Calculations on GeO4Ti (#115) with LDA yield an atomic volume of 9.4 Å^3/atom.